HSE06+D3(BJ) gives 1T-S2Ta a calculated VBM–CBM gap of 0.00 eV. PBEsol gives Ti5Pb intermetallic (space group No. 65) a V/N of 17.6 Å3/atom.